Calculated properties

Task: estimate the r2SCAN result for O interstitial defect in amorphous InGaZnO4 (at a site where it rests at charge 0 as a peroxide ion, with O bonded to Zn at 1.95 Å, Zn at 2.06 Å, and O bonded to Ga at 1.90 Å, In at 2.32 Å, Fermi level at the conduction band minimum, against ½O2) (remark: a learned potential made the glass; not checked against measurements, and a related check on crystals missed; one site in one model).
Answer: formation energy (charge 0) 0.54 eV and formation energy (charge -2) -0.70 eV